Simulation summary

[HSE06 on r2SCAN geometries] In-Ga-O in the amorphous phase (In:Ga at. ratio 2:1), In atom (bonded to 5 O and 1 H; to 6 O without the defect; 2.02 Å from the defect) at an O vacancy holding one H (charge +1; as H on metal; the missing O was bonded to 3 In and 1 Ga; nearest metals In at 2.2 Å, In at 2.2 Å, In at 2.2 Å, Ga at 2.3 Å and Ga at 4.0 Å) (remark: such values missed their lab check, which had only other elements; a learned potential made the glass): quadrupole coupling C_Q of ¹¹⁵In = 148 MHz
[r2SCAN meta-GGA] In-Zn-O in the amorphous phase (In:Zn at. ratio 1:1), In atom (bonded to 5 O; 3.07 Å from the defect) at interstitial H (charge +1; as a hydroxyl; nearest metals Zn at 2.5 Å, Zn at 2.6 Å, Zn at 2.6 Å, In at 2.6 Å and In at 2.8 Å) (remark: such values missed their lab check, which had only other elements; a learned potential made the glass): quadrupole coupling C_Q of ¹¹⁵In = 215 MHz, field-gradient asymmetry η = 0.35
[r2SCAN meta-GGA] amorphous In-Ga oxide (In:Ga = 1:1), In atom (neighbours O at 2.12, 2.15, 2.19, 2.20 and 2.39 Å; H at 1.80 Å; nearest metal In at 3.27 Å; 1.8 Å from the defect) at interstitial H (charge -1; as H on metal; nearest metals In at 1.8 Å, In at 2.1 Å, In at 3.1 Å, Ga at 3.3 Å and Ga at 3.3 Å) (remark: such values missed their lab check, which had only other elements; a learned potential made the glass; usually not the lowest form at this charge; includes a lasting rearrangement of the glass): quadrupole coupling C_Q of ¹¹⁵In = 273 MHz, field-gradient asymmetry η = 0.75
[LAK on r2SCAN geometries] In-Zn-O in the amorphous phase (In:Zn at. ratio 5:1), In atom (bonded to 6 O; 3.83 Å from the defect) at an O vacancy holding two H (charge 0; as two H on metals; the missing O was bonded to 3 In; nearest metals In at 2.0 Å, In at 2.1 Å, In at 2.2 Å, In at 3.3 Å and Zn at 3.3 Å) (remark: such values missed their lab check, which had only other elements; a learned potential made the glass): quadrupole coupling C_Q of ¹¹⁵In = -316 MHz
[r2SCAN meta-GGA] a-In2O3, In atom (bonded to 4 O; 2.69 Å from the defect) at interstitial H (charge -1; as a hydroxyl; nearest metals In at 2.7 Å, In at 2.8 Å, In at 2.9 Å, In at 3.2 Å and In at 3.7 Å) (remark: such values missed their lab check, which had only other elements; a learned potential made the glass; metals trap two of the electrons, and in HSE06 such forms are almost never as stable as charge +1): quadrupole coupling C_Q of ¹¹⁵In = 164 MHz, field-gradient asymmetry η = 0.87
[r2SCAN meta-GGA] amorphous indium gallium zinc oxide with an atomic ratio of In:Ga:Zn = 3:2:1, In atom (bonded to 5 O; 2.59 Å from the defect) at an O vacancy (charge +2; the missing O was bonded to 2 In and 1 Ga; nearest metals Ga at 2.3 Å, In at 2.5 Å, In at 2.6 Å, Zn at 2.9 Å and In at 3.1 Å) (remark: such values missed their lab check, which had only other elements; a learned potential made the glass; the sign means little, as η is near 1): quadrupole coupling C_Q of ¹¹⁵In = -243 MHz, field-gradient asymmetry η = 0.91
[LAK on r2SCAN geometries] In-Zn-O in the amorphous phase (In:Zn at. ratio 2:1), In atom (bonded to 5 O; 3.83 Å from the defect) at interstitial H (charge -1; as H on metal; nearest metals In at 1.8 Å, In at 1.9 Å, In at 3.0 Å, In at 3.4 Å and Zn at 3.7 Å) (remark: such values missed their lab check, which had only other elements; a learned potential made the glass; usually not the lowest form at this charge; includes a lasting rearrangement of the glass): quadrupole coupling C_Q of ¹¹⁵In = -189 MHz
[LAK on r2SCAN geometries] amorphous indium gallium zinc oxide with an atomic ratio of In:Ga:Zn = 2:1:3, In atom (bonded to 6 O; 3.72 Å from the defect) at an O vacancy (charge +2; the missing O was bonded to 2 In and 2 Zn; nearest metals Zn at 1.8 Å, In at 2.6 Å, Zn at 2.6 Å, In at 2.7 Å and In at 3.4 Å) (remark: such values missed their lab check, which had only other elements; a learned potential made the glass; includes a lasting rearrangement of the glass): quadrupole coupling C_Q of ¹¹⁵In = -248 MHz
[r2SCAN meta-GGA] amorphous indium gallium zinc oxide with an atomic ratio of In:Ga:Zn = 3:1:1, In atom (bonded to 6 O at 2.15 to 2.27 Å), pristine structure from quench run 5 (remark: such values missed their lab check, which had only other elements; a learned potential made the glass): quadrupole coupling C_Q of ¹¹⁵In = 203 MHz, field-gradient asymmetry η = 0.38
[LAK on r2SCAN geometries] In-Ga-O in the amorphous phase (In:Ga at. ratio 1:2), In atom (with a share of the trapped electrons; neighbours O at 2.09, 2.14 and 2.22 Å; nearest metal In at 2.83 Å; 1.82 Å from the defect) at an O vacancy holding one H (charge -1; as H on metal; the missing O was bonded to 2 In and 2 Ga; nearest metals In at 1.8 Å, Ga at 2.0 Å, In at 2.1 Å, Ga at 2.5 Å and Ga at 3.7 Å) (remark: such values missed their lab check, which had only other elements; a learned potential made the glass; metals trap two of the electrons, and in HSE06 such forms are almost never as stable as charge +1): quadrupole coupling C_Q of ¹¹⁵In = -320 MHz, field-gradient asymmetry η = 0.82
[HSE06 on r2SCAN geometries] amorphous indium gallium zinc oxide with an atomic ratio of In:Ga:Zn = 1:3:6, In atom (bonded to 5 O at 2.10 to 2.17 Å), pristine structure from quench run 6 (remark: such values missed their lab check, which had only other elements; a learned potential made the glass): quadrupole coupling C_Q of ¹¹⁵In = 157 MHz
[LAK on r2SCAN geometries] In-Zn-O in the amorphous phase (In:Zn at. ratio 1:3), In atom (with a share of the trapped electrons; neighbours O at 2.14, 2.15, 2.26 and 2.42 Å; nearest metal In at 2.84 Å; 2.02 Å from the defect) at an O vacancy holding one H (charge -1; as H on metal; the missing O was bonded to 3 In and 1 Zn; nearest metals In at 1.6 Å, In at 2.0 Å, Zn at 2.3 Å, In at 2.7 Å and In at 3.6 Å) (remark: such values missed their lab check, which had only other elements; a learned potential made the glass; it may ionize in a larger cell; metals trap two of the electrons, and in HSE06 such forms are almost never as stable as charge +1; the sign means little, as η is near 1): quadrupole coupling C_Q of ¹¹⁵In = 222 MHz, field-gradient asymmetry η = 0.91
[r2SCAN meta-GGA] In-Ga-O in the amorphous phase (In:Ga at. ratio 3:1), In atom (with a share of the trapped electrons; neighbours O at 2.10, 2.13, 2.17 and 2.20 Å; nearest metal Ga at 3.12 Å; 1.85 Å from the defect) at an O vacancy (charge 0; the missing O was bonded to 4 In; nearest metals In at 1.8 Å, In at 2.0 Å, In at 2.4 Å, In at 2.6 Å and In at 3.3 Å) (remark: such values missed their lab check, which had only other elements; a learned potential made the glass; it may ionize in a larger cell; the sign means little, as η is near 1): quadrupole coupling C_Q of ¹¹⁵In = 242 MHz, field-gradient asymmetry η = 0.92
[LAK on r2SCAN geometries] amorphous indium gallium zinc oxide with an atomic ratio of In:Ga:Zn = 4:1:1, In atom (bonded to 6 O and 1 H; to 6 O without the defect; 2.35 Å from the defect) at interstitial H (charge -1; as H on metal; nearest metals Zn at 1.6 Å, In at 2.4 Å, Ga at 2.9 Å, In at 3.0 Å and In at 3.0 Å) (remark: such values missed their lab check, which had only other elements; a learned potential made the glass; usually not the lowest form at this charge): quadrupole coupling C_Q of ¹¹⁵In = 260 MHz
[HSE06 on r2SCAN geometries] amorphous indium gallium zinc oxide with an atomic ratio of In:Ga:Zn = 1:1:4, In atom (bonded to 5 O at 2.08 to 2.25 Å), pristine structure from quench run 5 (remark: such values missed their lab check, which had only other elements; a learned potential made the glass): quadrupole coupling C_Q of ¹¹⁵In = 170 MHz
[HSE06 on r2SCAN geometries] amorphous indium gallium zinc oxide with an atomic ratio of In:Ga:Zn = 10:1:1, In atom (bonded to 6 O; 3.74 Å from the defect) at interstitial H (charge -1; as H on metal; nearest metals In at 1.9 Å, In at 2.2 Å, Ga at 2.9 Å, Zn at 2.9 Å and In at 3.1 Å) (remark: such values missed their lab check, which had only other elements; a learned potential made the glass; usually not the lowest form at this charge): quadrupole coupling C_Q of ¹¹⁵In = -214 MHz